[r2SCAN+U] CsMn3O6 (C2): energy offset ΔE to the next same-spin valence band = 1.54 eV
[r²SCAN] KOsF6 (R-3): zz component of the K electric-field-gradient tensor in its principal axis system = 1.16 ×10²¹ V/m², electric field gradient asymmetry η at the potassium nucleus = 0.00, magnitude of the K quadrupole coupling constant = 1.69 MHz, frequency of the uppermost K NQR line = 0.846 MHz, zz component of the F electric-field-gradient tensor in its principal axis system = 13.7 ×10²¹ V/m², electric field gradient asymmetry η at the fluorine nucleus = 0.09
[r2SCAN+U+rVV10] Ni(NH3)2Br2 (C2/m): energy offset ΔE to the next same-spin valence band = 0.13 eV
[r2SCAN+rVV10] AgAlSnSe4 (I-4): electron effective mass = 0.22 m_0
[HSE] kutnahorite (CaMn(CO3)2): maximum absolute local magnetic moment on Mn (atomic-sphere integration) = 4.31 μB
[r2SCAN+U+rVV10] CdMnCl6 (R-3m): electron effective mass = 6.90 m_0
[r²SCAN] Hf3Ni12Ga (P4/mmm): formation energy per atom = -0.4 eV/atom
[r2SCAN+rVV10] Sr5As2P6 (C2/m): shortest P–P distance = 2.18 angstrom, closest As–P contact distance = 2.30 angstrom, closest Sr–P contact distance = 3.02 angstrom